compound & functional & remark & nearest-neighbour Ta–H distance in charge state -1 [angstrom] & Q$_{B}$(Ta) at q = -1 [e] & nearest-neighbour H–Ta distance in charge state -1 [angstrom] & Q$_{B}$(H) at q = -1 [e] \\
\hline
Ta on Zr's site beside an adatom of H in free-standing monolayer 1T-ZrS2 & DFT-HSE06 & such sites, shapes and spins missed their lab check & 1.72 & 1.99 & 1.72 & -0.23 \\